Calculated properties

glassy InGaZnO4, Zn atom (neighbours O at 1.85, 1.92, 2.11 and 2.16 Å; nearest metal Ga at 2.82 Å; 2.77 Å from the defect) at an O vacancy (charge +1; the missing O was bonded to 1 Ga and 3 Zn; nearest metals Ga at 1.6 Å, Zn at 2.0 Å, Zn at 2.7 Å, Zn at 2.8 Å and Ga at 3.6 Å) by HSE06 on r2SCAN geometries (remark: a learned potential made the glass; this form is never the stable one in HSE06) -> s-like net spin within the atom's PAW radius -0.001 electrons, p contribution to the atom's net spin in its projector augmented-wave (PAW) sphere 0.000 electrons, atomic d spin population ρd within the PAW radius 0.002 electrons